First-principles data

Within DFT (r2SCAN), NiCo₃Se₄ (P4̄3m, no. 215) is found to have a magnetic moment of 0.0 μB/atom.

Within DFT (r2SCAN), CrRu5Al4 (P4/mmm) is found to have a magnetic moment of 0.0 μB/atom.

Within r2SCAN+rVV10, CoRhSe₄ (P2/m, no. 10) is found to have a magnetic moment of 0.0 μB/atom.

Ba₅ZnIn₂ (Pbam, no. 55) was studied in DFT (r2SCAN), where its magnetic moment equals 0.0 μB/atom.

Within DFT (r2SCAN), EuCrH₅ (Pnma, no. 62) is found to have a magnetic moment of 0.6 μB/atom.

C₈H₁₂N₆NiO₆ (P2₁/c, no. 14) was studied in r2SCAN+rVV10, where its magnetic moment equals 0.0 μB/atom.

Li₄HfVO₆ (C2, no. 5) was studied in r2SCAN+U, where its magnetic moment equals 0.0 μB/atom.

Mn₃Pt₁₂Sb (P4/mmm, no. 123) was studied in DFT (r2SCAN), where its magnetic moment equals 0.0 μB/atom.

Within r2SCAN+U, La4Ni3FeO12 (P-1) is found to have a magnetic moment of 0.4 μB/atom.

Within r2SCAN+rVV10, C₆H₂₄B₂CrN₂ (C2/c, no. 15) is found to have a magnetic moment of 0.0 μB/atom.

CeCBr (C2/m, no. 12) was studied in r2SCAN+rVV10, where its magnetic moment equals 0.0 μB/atom.

LaCo₂Ni₃ (Cmmm, no. 65) was studied in DFT (r2SCAN), where its magnetic moment equals 0.7 μB/atom.

Within DFT (r2SCAN), ScMn₆GaGe₅ (P6̄m2, no. 187) is found to have a magnetic moment of 0.0 μB/atom.

Within r2SCAN+U+rVV10, KMn₂InBr₆ (C2/c, no. 15) is found to have a magnetic moment of 0.0 μB/atom.

Within DFT (r2SCAN), Na₅Am₃O₈ (R3̄m, no. 166) is found to have a magnetic moment of 1.0 μB/atom.

Within DFT (r2SCAN), Zr₂Fe₅B₄ (Fmmm, no. 69) is found to have a magnetic moment of 0.4 μB/atom.